Compound; Symmetry; Method; Remark; top zone-centre optical mode [cm-1]
HfNi5; Cmmm; PET-OMAD-S (machine-learned potential); without LO-TO splitting; 265